Simulation summary

Sn$_{2}$Si$_{3}$Ge$_{3}$ in Pm
functional: r2SCAN
shortest Ge–X distance (X in the first shell): 2.385 Å
maximum first-shell Ge–neighbour separation r$_{max}$: 2.651 Å